Computed values

We ran r2SCAN+D3(BJ) on SiC in P63/mmc (remark: doubtful: it includes the strain energy of another functional's geometry) and found that its energy relative to the P3m1 structure is 830.6 meV/atom.